Formula & Space group & Case & Functional & Remark & Result \\
\hline
substitutional nitrogen impurity (N_O) in amorphous InGaZnO4 & - & oxygen site, nearest neighbors in the defect-free cell: Ga 1.89 Å, Zn 2.07 Å, In 2.13 Å, Zn 2.15 Å & HSE06 & a learned potential made the glass; not checked against measurements, and a related check on crystals missed; the RPA puts such levels lower in energy; one site in one model & trap depth E_c − E_t (+1/-1) 0.63 eV \\
Al3Zr & Pm-3m & randomly placed Al vacancies, 5.8 per 100 lattice sites, or 8% of the Al sites & PBEsol & - & minimum Zr–Zr nearest-neighbor distance 3.96 Å; smallest separation between any zirconium atom and its nearest aluminum neighbour 2.79 Å; minimum Al–Al nearest-neighbor distance 2.75 Å \\
a free-standing (-111) film of 6 cation layers cut from monoclinic (P21/c) ZrO2 & - & bare, doped with 2 Al for Zr and 1 O vacancy per 44 Å² cell, dopants in the second cation layer & r2SCAN+rVV10 & this method missed its lab check; the doped film is only metastable with the dopants in the middle & energy of segregation from the centre of the film (negative if exothermic) -0.467 eV per Al \\
Si0.5Ge0.5(100)-(2×1) with its dimer atoms each bearing one H & - & etch step (*Si)2(*SiH)GeH + H2O(g) → (*Si)(*SiH)GeH(OH) + *SiH (H2O breaking the Ge-Si back bond), starting geometry around one Ge atom: Ge-H bond of 1.54 Å, Ge-Si bonds of 2.40, 2.41 and 2.44 Å, in a cell of 1.22 nm² & r2SCAN+rVV10 & this method missed its lab check on barriers; one random arrangement of the alloy & activation barrier relative to the adsorbed state 1.84 eV; transition-state energy relative to the separated reactants 1.59 eV; barrier height for the reverse reaction 0.95 eV; overall barrier (largest rise from any state to a later one) 1.84 eV \\
gas-phase reaction SbBr3 + H2O → SbBr2(OH) + HBr & - & - & transition-state theory on CCSD(T)//PBE0-D3(BJ) & not checked against measurements; the saddle lies below the separated products; the barrier from the reactants' complex may be much higher & log10 of the pseudo-first-order rate coefficient (s⁻¹) at 200 °C under 100 Pa of the co-reactant -3.0; log10 of the pseudo-first-order rate coefficient (s⁻¹) at 300 °C under 100 Pa of the co-reactant -2.0; log10 of the pseudo-first-order rate coefficient (s⁻¹) at 400 °C under 100 Pa of the co-reactant -1.2 \\
α-cristobalite SiO2(101) with 4.9 single Si-OH groups per nm² & - & reaction O-Hf(NEt2)3* + H → O-Hf(NEt2)2(NEtCHMe)* + H2 (hydrogen abstraction by a radical; following O-H* + Hf(NEt2)4 → O-Hf(NEt2)3* + HNEt2; the grafted Hf is bonded to one O and one OH of the surface), surface cell area 1.63 nm² & HSE06-D3(BJ)//r2SCAN+rVV10 & not checked against measurements; no saddle was found & energetic span δE, max(E_j − E_i) with state j after state i, desorption included 0.06 eV \\
bimolecular gas-phase insertion step SiH2 + WF6 → W(SiH2F)F5 & - & - & ωB97M-V//ωB97X-D3(BJ) & this method missed its lab check on transition metals' reaction enthalpies & H(products) − H(reactants) at 298 K -191.4 kJ mol⁻¹; Gibbs free energy change for the reaction at 100 °C and 1 bar -142.4 kJ mol⁻¹; Gibbs free energy change for the reaction at 200 °C and 1 bar -128.6 kJ mol⁻¹; Gibbs free energy change for the reaction at 300 °C and 1 bar -114.7 kJ mol⁻¹; Gibbs free energy change for the reaction at 400 °C and 1 bar -100.8 kJ mol⁻¹ \\
a-Al2O3 with an OH site density of 7.2 sites/nm² & - & reaction O-H* + MoO2Cl2 → O-MoO2Cl* + HCl at a full inhibitor layer of 1-octanethiol (bound by OctSH + OH* → C8H17S* + H2O; 4.5 per nm²), 10 Pa gas pressure, 1.11 nm² cell & transition-state theory on r2SCAN+rVV10 & not checked against measurements; an unconfirmed saddle; one patch of a glass that a learned potential made; the separated products may be too high; the slab has a lower form; with estimated vibrations & log₁₀ of the net reaction rate per surface site (s⁻¹) at 250 °C, side reactions ignored -13.3; log₁₀ of the net reaction rate per surface site (s⁻¹) at 400 °C, side reactions ignored -10.4; log₁₀ of the net reaction rate per surface site (s⁻¹) at 550 °C, side reactions ignored -8.5 \\
molybdenum disilicide & I4/mmm, tetragonal & randomly distributed O interstitials, 12.2 defects per 100 lattice sites & PBEsol & a cell changed shape, which a film might not allow; not fully relaxed & mass per unit volume 6.03 g/cm^3; volume dilatation referred to a perfect lattice of as many sites (uncertain by no less than 0.5 percentage points) 9.4 % \\
RuHfP & P-62m, hexagonal & - & RPBE + Boltzmann transport & the same calculation in r2SCAN missed its lab check; the phonons aren't converged; the lattice has imaginary phonons at 295 K in one or more functionals; the mean free path is too short for Boltzmann transport to be reliable & phonon-limited electrical resistivity along a at 295 K 662 micro-ohm cm; ρ_c(295 K), phonon-limited 115 micro-ohm cm; directionally averaged electron-phonon resistivity at 295 K 256 micro-ohm cm \\
a shorted capacitor of tetragonal (P4mm) BaTiO3 (001) between SrO-ended SrRuO3(001) electrodes & - & 9 cation planes thick, ending in TiO2, cubic perovskite SrRuO3 strained to fit the film, abrupt single-domain model, polarity named as it started & PBEsol on r2SCAN+rVV10 geometries & not checked against measurements; the film is so thin that its interfaces distort its middle; the film lost most of its polarization as it relaxed & E_⊥ in the film (normal to the film plane, negative if opposing P) -0.5 MV/cm \\
the reaction H2O* → OH* + H* on W(110) & - & - & optB88-vdW//rev-vdW-DF2 & the same calculation in rev-vdW-DF2 missed its lab check & forward activation barrier from the adsorbed reactant 0.50 eV; TS energy vs. gas-phase reactant -0.22 eV \\
the gas-phase reaction Zr(tBu)(NMe2)3 → ZrH(NMe2)3 + Me2C=CH2 & - & - & CCSD(T)//PBE0-D3(BJ) & not checked against measurements & molar enthalpy of reaction, Δ_rH_m, at 298 K 89.4 kJ mol⁻¹ \\
single Na atom on freestanding 1H-WS2 monolayer with two adjacent S column vacancies (four S atoms missing) & - & at the highest point of the minimum-energy path through the sheet & r2SCAN+rVV10 & - & vertical distance from the sheet midplane 0.00 Å; Na Bader charge 0.76 e; Hirshfeld atomic spin moment, Na 0.04 Bohr magnetons; total magnetisation 1 Bohr magnetons; minimum Na–W distance 2.36 Å; minimum Na–S distance 2.71 Å \\
Ca-doped polar orthorhombic ZrO2 (Pca2₁) with Ca on 3.12% of cation sites and charge-compensating vacancies on 1.56% of O sites & - & film orientation (111), biaxial strain +3%, one Zr31CaO63 SQS, switching path: uniform, polar ↔ spacer layer swap & LDA & not checked against measurements & polarization reversal barrier 16.8 meV per formula unit; relative energy of the reversed state (initial state = 0, dopants not redistributed) 11.2 meV per formula unit; half the switched polarization along c 42.2 μC/cm² \\
gas-phase dissociative electron attachment e⁻ + MoCl2(OEt) → MoCl2 + OEt⁻ & - & - & PBE0-D3(BJ)//ωB97X-D3(BJ) & not checked against measurements & thermodynamic threshold (T = 0 K) 2.27 eV \\